Computed values

## C2As2Te3 (Pnma)
r2SCAN+rVV10 results
calculated band gap: 0.4 eV